Computed values

At the GGA-PBEsol level, Rb2ZrClI5 (I4mm) shows an average volume per atom of 40.0 Å3/atom.